[LDA] orthorhombic Ta2NbWAl12 in Pmmm, Cd substitutional on Al (Cd_Al) (site 1 of 6), 1 in 24: DOS near EF (about ±0.4 eV) = 0.200 states/eV per atom
[BLYP] Mg7Ti in P-6m2, Ag substituting for Mg (site 1 of 3), 1 in 21: DOS near EF (about ±0.4 eV) = 0.696 states/eV per atom, spin polarization around the Fermi energy = 14.47 %, maximum site-projected spin moment = 1.394 μB
[r2SCAN] In4AlN2Sb3 in Cm, Se substituting for Sb (next to 4 In), 1 in 9: DOS near EF (about ±0.4 eV) = 0.180 states/eV per atom
[PBE] monoclinic PdNiSi in Cm, As substitutional on Si (As_Si) (next to 4 Ni and 5 Pd), 1 in 9: DOS near EF (about ±0.4 eV) = 0.227 states/eV per atom
[rSCAN] monoclinic Sn3Ge in Cc: DOS near EF (about ±0.4 eV) = 0.225 states/eV per atom
[vdW-DF] cubic V6AlSb in Pm-3: DOS near EF (about ±0.4 eV) = 1.204 states/eV per atom
[PBEsol] fcc gold, neutral N at an interstitial site (N_i), 27-atom cell: DOS near EF (about ±0.4 eV) = 0.320 states/eV per atom
[GFN1-xTB (tight binding)] orthorhombic Si4CGe3 in Amm2, neutral Ge-site vacancy (V_Ge) (site 2 of 2), 32-atom cell: DOS near EF (about ±0.4 eV) = 0.202 states/eV per atom
[PBE] BiPd in P63/mmc, neutral Pd-on-Bi antisite, 32-atom cell: DOS near EF (about ±0.4 eV) = 0.514 states/eV per atom
[TPSS] trigonal TaWMoN3 in P3m1: DOS near EF (about ±0.4 eV) = 0.489 states/eV per atom
[rSCAN] NbMoGe4 in Pmc21, neutral Nb vacancy, 24-atom cell: DOS near EF (about ±0.4 eV) = 0.360 states/eV per atom
[PBE+D3(BJ)] monoclinic W3MoTe8 in Pm, neutral Te-site vacancy (V_Te) (site 1 of 8), 24-atom cell: DOS near EF (about ±0.4 eV) = 0.360 states/eV per atom
[AM05] orthorhombic Zr2SiGe in Pmn21, Ga substitutional on Si (Ga_Si), 25% Ga: DOS near EF (about ±0.4 eV) = 0.339 states/eV per atom
[r2SCAN] orthorhombic LaCo3Ni2 in Cmmm: DOS near EF (about ±0.4 eV) = 0.918 states/eV per atom, spin polarization around the Fermi energy = -68.43 %, maximum site-projected spin moment = 1.678 μB
[PBEsol] rock-salt zirconium(IV) carbide in Fm-3m, O substitutional on C (O_C), 1 in 16: DOS near EF (about ±0.4 eV) = 0.188 states/eV per atom
[optB88-vdW] hexagonal NbMoS2Se2 in P-6m2, neutral Mo-on-Nb antisite (Mo_Nb), 24-atom cell: DOS near EF (about ±0.4 eV) = 0.452 states/eV per atom
[r2SCAN] monoclinic PtPdSe4 in P2/m: DOS near EF (about ±0.4 eV) = 0.322 states/eV per atom
[PBE] orthorhombic W3Ge2Si4 in Fmm2: DOS near EF (about ±0.4 eV) = 0.187 states/eV per atom
[PBEsol] Si2CGe in Cm, As substituting for Ge (site 1 of 2), 12.5% As: DOS near EF (about ±0.4 eV) = 0.151 states/eV per atom
[PBE] cubic Sn3Ge5 in P-43m: DOS near EF (about ±0.4 eV) = 0.088 states/eV per atom
[r2SCAN] HfZr2Ti2N5 in C2/m, neutral Hf-on-Zr antisite, 30-atom cell: DOS near EF (about ±0.4 eV) = 0.364 states/eV per atom
[r2SCAN+rVV10] HfTiSe4 in P-3m1, Bi substituting for Se (next to 3 Ti), 1 in 16 (remark: doubtful: the average over energy may be far from the value at the Fermi level itself, and can even change the other way): DOS near EF (about ±0.4 eV) = 0.276 states/eV per atom
[LDA] TaNbC in P3m1, Hf substituting for Nb, 25% Hf: DOS near EF (about ±0.4 eV) = 0.449 states/eV per atom
[r2SCAN] orthorhombic In2Al2N3P in Pmm2: DOS near EF (about ±0.4 eV) = 0.060 states/eV per atom
[LDA] monoclinic AuCu3Sn4 in C2/m, Cd substitutional on Au (Cd_Au), 1 in 4: DOS near EF (about ±0.4 eV) = 0.345 states/eV per atom
[r2SCAN] trigonal Sn2SiGe3 in P3m1, Sb substitutional on Sn (Sb_Sn) (next to 4 Ge), 1 in 8: DOS near EF (about ±0.4 eV) = 0.143 states/eV per atom
[r2SCAN] monoclinic ScNb3Re2 in Cm: DOS near EF (about ±0.4 eV) = 0.507 states/eV per atom
[r2SCAN+D3(BJ)-ATM] rhombohedral HfNbCN in R3m: DOS near EF (about ±0.4 eV) = 0.313 states/eV per atom
[PBE] NbWS4, sheet: DOS near EF (about ±0.4 eV) = 0.436 states/eV per atom
[PBEsol] Hf2S in P63/mmc: DOS near EF (about ±0.4 eV) = 0.429 states/eV per atom
[PBE+D3(BJ)] orthorhombic WMo2ReS8 in Imm2, N substitutional on S (N_S) (site 4 of 4), 12.5% N: DOS near EF (about ±0.4 eV) = 0.098 states/eV per atom
[r2SCAN] W4Ge3Si5 in Amm2, Al substituting for Ge (site 2 of 3), 1 in 6: DOS near EF (about ±0.4 eV) = 0.191 states/eV per atom